r2SCAN+rVV10 run on cesium gallium telluride Cs2Ga2Te5 (C2/c, no. 15) finished: D_calc = 4.77 g/cm3, energy relative to competing phases = 17 meV/atom, atomisation energy per atom = 3.02 eV/atom